Simulation summary

| formula | symmetry | case | functional | result |
|---|---|---|---|---|
| H<sub>2</sub>Hg<sub>2</sub>O<sub>3</sub> | P-3m1 | - | r2SCAN | density of states within about 0.2 eV of the Fermi energy 0.198 states/eV per atom |
| TiPd<sub>7</sub> | I4/mmm | - | r2SCAN | density of states within about 0.2 eV of the Fermi energy 0.819 states/eV per atom |
| MnSn | P6/mmm | - | optB88-vdW+SOC | density of states within about 0.2 eV of the Fermi energy 0.540 states/eV per atom; maximum local spin moment 2.344 μB; maximum absolute m<sub>orb</sub> over all atomic sites 0.028 μB |
| NbMoSSe<sub>3</sub> | P3m1 | - | LDA | density of states within about 0.2 eV of the Fermi energy 0.470 states/eV per atom |
| Ti<sub>4</sub>C<sub>5</sub> | I4/m | - | SCAN | density of states within about 0.2 eV of the Fermi energy 0.346 states/eV per atom |
| GaGePb | R-3m | - | r2SCAN+SOC | density of states within about 0.2 eV of the Fermi energy 0.307 states/eV per atom |
| NbAl<sub>5</sub> | Amm2 | - | SOGGA11 | density of states within about 0.2 eV of the Fermi energy 0.398 states/eV per atom; Drude plasma energy ħω_p averaged over directions 5.018 eV; direction-averaged ρλ 14.13 10⁻¹⁶ Ω m² |
| MnPt<sub>5</sub> | Cmmm | - | r2SCAN+rVV10 | density of states within about 0.2 eV of the Fermi energy 0.796 states/eV per atom; spin polarization ratio near the Fermi energy 20.49 %; maximum local spin moment 4.138 μB |
| TaTiNb<sub>4</sub>Si<sub>4</sub> | P4/m | (001) plane strained biaxially by +1% | rVV10 | density of states within about 0.2 eV of the Fermi energy 0.571 states/eV per atom |
| ZrPdAg | P4/nmm | - | vdW-DF | density of states within about 0.2 eV of the Fermi energy 0.609 states/eV per atom |
| SnGe5C2 | Cmm2 | at 4 GPa | HSE12s | density of states within about 0.2 eV of the Fermi energy 0.069 states/eV per atom |
| Ca2RhCuGa | Imm2 | at 0.5 GPa | r2SCAN+SOC | density of states within about 0.2 eV of the Fermi energy 0.471 states/eV per atom |
| CuGeSiP<sub>3</sub> | Cm | - | PBEsol | density of states within about 0.2 eV of the Fermi energy 0.080 states/eV per atom; polycrystalline shear modulus in the Voigt-Reuss-Hill approximation 53.96 GPa; polycrystalline Young's modulus (Hill) 136.6 GPa; ν<sub>H</sub> 0.266; polycrystalline P-wave velocity 6.594 km s⁻¹; isotropic aggregate V<sub>S</sub> 3.726 km s⁻¹ |
| TiVCo<sub>2</sub>Sb<sub>2</sub> | P-4m2 | - | MS0 | density of states within about 0.2 eV of the Fermi energy 0.203 states/eV per atom; spin polarization ratio near the Fermi energy 95.89 %; maximum local spin moment 1.407 μB |
| ordered Si<sub>0.5</sub>Ge<sub>0.125</sub>Sn<sub>0.375</sub> | P2 | uniaxial strain ε = +2.4% along [001] | LDA | density of states within about 0.2 eV of the Fermi energy 0.041 states/eV per atom |
| Co<sub>2</sub>HfSi<sub>2</sub> | I4/mmm | (100) plane strained biaxially by +1.5% | r2SCAN+SOC | density of states within about 0.2 eV of the Fermi energy 0.424 states/eV per atom; strain energy E<sub>s</sub> 6.683 meV atom⁻¹; mean in-plane normal stress in the tension-positive convention 5.382 GPa |